Simulation summary

According to r2SCAN+rVV10//rev-vdW-DF2, decomposition of adsorbed Hf(NH)F to adsorbed HfF and adsorbed NH on Hf/N-terminated HfN(100) (remark: the same calculation in rev-vdW-DF2 missed its lab check; the saddle has no imaginary mode on a rigid slab) has an activation barrier from the adsorbed reactant of 2.75 eV.

According to r2SCAN+rVV10//rev-vdW-DF2, the reaction Ni(CH3N(CH3)CH2CHN(CH3)CH3)Cl2* → NiCl2* + CH3N(CH3)CH2CHN(CH3)CH3* on Ni/Si-terminated NiSi(010) (axes b < a < c) (remark: the same calculation in rev-vdW-DF2 missed its lab check; further bonds break past the saddle) has an activation barrier from the adsorbed reactant of 0.17 eV.

According to rev-vdW-DF2, the dissociation of adsorbed SiICH3 into adsorbed SiCH3 and I on Mo/Si-terminated tetragonal MoSi2(110) (remark: this method missed its lab check; the saddle has no imaginary mode on a rigid slab) has an activation barrier from the adsorbed reactant of 0.01 eV.

According to optB88-vdW//rev-vdW-DF2, HCOOH* → HCO* + OH* on the Mo(321) surface with 2.4 (Cp) nm⁻² preadsorbed (slab cell with a surface area of 1.67 nm²) (remark: the same calculation in rev-vdW-DF2 missed its lab check on clean surfaces' barriers; the layer has a lower arrangement that the search missed) has an activation barrier from the adsorbed reactant of 0.09 eV.

At the optB88-vdW//rev-vdW-DF2 level, AlH2–aminoalkoxide bond scission, AlH2(dmap)* → AlH2* + dmap*, on the aluminum-terminated NiAl(100) surface (dmap: 1-dimethylamino-2-propoxide) (remark: the same calculation in rev-vdW-DF2 missed its lab check; only an estimate, as no saddle converged) shows an activation barrier from the adsorbed reactant of 1.65 eV and an energy of the transition state relative to the gas-phase reactant of -1.64 eV.

At the rev-vdW-DF2 level, the reaction AlH(CH3)2* → AlH(CH3)* + CH3* on Al-terminated Al3Ti(110) precovered with 3.6 N(CH3)2 per nm² (slab cell with a surface area of 1.4 nm²) (remark: this method missed its lab check on clean surfaces' barriers; the layer rearranges into a higher form than its reference, and a lower one may exist; an adsorbed state may be short-lived; it may split as it lands; the saddle has no imaginary mode on a rigid slab) shows an activation barrier from the adsorbed reactant of 0.06 eV.

At the rev-vdW-DF2 level, the reaction AlH2(hfac)* → AlH2* + hfac* on Al/Cu-terminated θ-CuAl2(101) (hfac: hexafluoroacetylacetonate) (remark: this method missed its lab check; the saddle has no imaginary mode on a rigid slab; the surface itself rearranges; the barrier may be too low, as DFT didn't follow the whole path; DFT didn't follow the whole path) shows an activation barrier from the adsorbed reactant of 1.37 eV and an energy of the transition state relative to the gas-phase reactant of -0.65 eV.

According to r2SCAN+rVV10//rev-vdW-DF2, the reaction Al(CH3CH(CH2)CH3)2(Cp)* → Al(CH3CH(CH2)CH3)(Cp)* + CH3CH(CH2)CH3* on Al/Ru-terminated RuAl(110) (remark: the same calculation in rev-vdW-DF2 missed its lab check; an adsorbate's ring lies on the surface, and has nearly left its metal; the barrier may be too low, as DFT didn't follow the whole path; the slab's lower magnetic state isn't used) has an activation barrier from the adsorbed reactant of 0.70 eV.

At the optB88-vdW//rev-vdW-DF2 level, the reaction SiH4* → SiH3* + H* on Si-terminated IrSi(011) (axes b < a < c) precovered with 7.6 Si per nm² (1.57 nm² cell) (remark: the same calculation in rev-vdW-DF2 missed its lab check on clean surfaces' barriers) shows an activation barrier from the adsorbed reactant of 0.29 eV, a reverse activation barrier from the separately adsorbed products of 1.19 eV and an energy of the transition state relative to the gas-phase reactant of -0.06 eV.

According to r2SCAN+rVV10//rev-vdW-DF2, the reaction Rh(CH2CHCH2)3* → Rh(CH2CHCH2)2(CH2CHCH)* + H* on Rh(211) precovered with 7.9 NH per nm² (1.78 nm² cell) (remark: the same calculation in rev-vdW-DF2 missed its lab check on clean surfaces' barriers; an adsorbed state may be short-lived; the layer rearranges into a higher form than its reference, and a lower one may exist; the barrier may be too low, as DFT didn't follow the whole path; the slab's lower magnetic state isn't used) has an activation barrier from the adsorbed reactant of 1.06 eV.

According to r2SCAN+rVV10//rev-vdW-DF2, AlI* dissociation to Al* + I* on P-precovered (5.5 nm⁻²) Al/Co-terminated CoAl(110) (slab cell with a surface area of 0.91 nm²) (remark: the same calculation in rev-vdW-DF2 missed its lab check on clean surfaces' barriers; the energy of spin polarization is rev-vdW-DF2's; the program warned about an electronic state; the slab's lower magnetic state isn't used) has an activation barrier from the adsorbed reactant of 1.20 eV.

According to r2SCAN+rVV10//rev-vdW-DF2, the reaction Al(N(CH3)2)(iPr-amd)* → Al(N(CH3)2)* + iPr-amd* on Al-terminated Ni2Al3(10-11) (iPr-amd: N,N'-diisopropylacetamidinate) (remark: the same calculation in rev-vdW-DF2 missed its lab check; a much lower path may exist; DFT didn't follow the whole path) has an activation barrier from the adsorbed reactant of 1.47 eV.

At the r2SCAN+rVV10//rev-vdW-DF2 level, dissociation of adsorbed SiH2I2 into SiHI2* and H* on Si-terminated NbSi2(10-12) bearing 3.9 N(CH3)2 per nm² (slab cell with a surface area of 1.53 nm²) (remark: the same calculation in rev-vdW-DF2 missed its lab check on clean surfaces' barriers; an adsorbed state may be short-lived; it may split as it lands; the surface itself rearranges; the layer rearranges into a higher form than its reference, and a lower one may exist; only an estimate, as no saddle converged) shows an activation barrier from the adsorbed reactant of 0.33 eV.

At the r2SCAN+rVV10//rev-vdW-DF2 level, the reaction Al(CH3CH(CH2)CH3)2(CH3)* → Al(CH3CH(CH2)CH3)2* + CH3* on Al-terminated D023-ZrAl3(110) (remark: the same calculation in rev-vdW-DF2 missed its lab check) shows an activation barrier from the adsorbed reactant of 0.06 eV and an energy of the transition state relative to the gas-phase reactant of -1.56 eV.

According to r2SCAN+rVV10//rev-vdW-DF2, the reaction Ti(CH3CH(CH3)O)4* → Ti(CH3CH(CH3)O)3(CH3C(CH3)O)* + H* on Si/Ti-terminated C54-TiSi2(131) (axes a < b < c) (remark: the same calculation in rev-vdW-DF2 missed its lab check) has an activation barrier from the adsorbed reactant of 1.29 eV and an energy of the transition state relative to the gas-phase reactant of -2.71 eV.

At the rev-vdW-DF2 level, the reaction CHCCHCHCCH2C* → CHCCHCHC* + CH2C* on Ir(100) (remark: this method missed its lab check) shows an activation barrier from the adsorbed reactant of 1.16 eV.

At the optB88-vdW//rev-vdW-DF2 level, the reaction H2* → 2 H* on Si-terminated tetragonal WSi2(112) precovered with 14.5 Si per nm² (slab cell with a surface area of 1.24 nm²) (remark: the same calculation in rev-vdW-DF2 missed its lab check on clean surfaces' barriers; the surface itself rearranges; the layer rearranges into a lower form than its reference; an adsorbed state may be short-lived; the search may have missed a lower arrangement of the layer) shows an activation barrier from the adsorbed reactant of 0.54 eV.

At the rev-vdW-DF2 level, the reaction Al(CH3)* → Al* + CH3* on Al/Rh-terminated RhAl(110) precovered with 15.8 Al per nm² (slab cell with a surface area of 1.01 nm²) (remark: this method missed its lab check on clean surfaces' barriers; the surface itself rearranges) shows an activation barrier from the adsorbed reactant of 0.86 eV and a reverse activation barrier from the separately adsorbed products of 0.56 eV.

At the RPBE//rev-vdW-DF2 level, SiH2I2* → SiHI2* + H* on CsCl-type RuSi(110), Ru/Si termination, 3.1 PF3 per nm² precoverage (slab cell with a surface area of 0.97 nm²) (remark: it may split as it lands; the reactant is unbound in this method, so this means little) shows an activation barrier from the adsorbed reactant of 0.11 eV.

At the optB88-vdW//rev-vdW-DF2 level, the reaction Co(iPr-amd)2* → Co(CH3CH(CH3)NC(CH2)NCH(CH3)CH3)(iPr-amd)* + H* on Si-terminated CoSi2(111) precovered with 6.1 Co per nm² (1.49 nm² cell, iPr-amd: N,N'-diisopropylacetamidinate) (remark: the same calculation in rev-vdW-DF2 missed its lab check on clean surfaces' barriers; the program warned about an electronic state) shows an activation barrier from the adsorbed reactant of 0.97 eV and an energy of the transition state relative to the gas-phase reactant of -3.09 eV.

At the optB88-vdW//rev-vdW-DF2 level, the reaction SiCH3* → CH3* + Si* on Pt(111) (remark: the same calculation in rev-vdW-DF2 missed its lab check) shows an activation barrier from the adsorbed reactant of 1.61 eV.

According to r2SCAN+rVV10//rev-vdW-DF2, the reaction N(CH3)2* → CH3NCH2* + H* on Si-terminated Mo3Si(110) precovered with 11.8 Si per nm² (1.35 nm² cell) (remark: the same calculation in rev-vdW-DF2 missed its lab check on clean surfaces' barriers; the surface itself rearranges; the barrier may be too low, as DFT didn't follow the whole path) has an activation barrier from the adsorbed reactant of 1.59 eV and a reverse activation barrier from the separately adsorbed products of 1.67 eV.

According to RPBE//rev-vdW-DF2, dissociation of adsorbed Ru(CH3C(O)CHC(CH2)O)(acetylacetonate)2 into adsorbed Ru(acetylacetonate)2 and adsorbed CH3C(O)CHC(CH2)O on the (10-11) surface of ruthenium (acac: acetylacetonate) (remark: close to its periodic image, so may depend on the cell's size) has an activation barrier from the adsorbed reactant of 0.94 eV.

According to RPBE//rev-vdW-DF2, the reaction SiH3N(CH3)2* → N(CH3)2* + SiH3* on Si-terminated PtSi(011) (axes b < a < c) precovered with 6.3 Cl per nm² (slab cell with a surface area of 1.58 nm²) (remark: the surface itself rearranges; the reactant is unbound in this method, so this means little) has an activation barrier from the adsorbed reactant of 2.33 eV.